[SevenNet-0 (machine-learned potential)] BaSrO2 [Imma], C2/m order: relative energy E_rel (reference: R-3m ordering) = 15.06 meV per atom
[DFT (LDA)] ordered Mg0.5Zn0.5O [Imma, No. 74]: relative energy E_rel (reference: R-3m ordering) = -2.103 meV per atom
[DFT (r2SCAN)] potassium bismuth disulfide [Cmmm, No. 65], P2/m order with 67% unlike pairs: relative energy E_rel (reference: R-3m ordering) = 273.2 meV per atom
[PBE+D4] AlMg [Imma, No. 74] (remark: doubtful: it includes the strain energy of another functional's geometry): relative energy E_rel (reference: R-3m ordering) = -12.68 meV per atom
[MACE-MPA-0 (machine-learned potential)] NiCo [Fd-3m, No. 227]: relative energy E_rel (reference: R-3m ordering) = -1.207 meV per atom